Calculated properties

## orthorhombic TaW2Mo (Imm2, #44)
r²SCAN results
colour CIELAB (L*): 79
colour CIELAB (a*): 2
colour CIELAB (b*): 2
colour CIELAB (C*): 2

## hexagonal BaCuP (P-6m2, #187)
r²SCAN results
colour CIELAB (L*): 71
colour CIELAB (a*): 2
colour CIELAB (b*): 8
colour CIELAB (C*): 8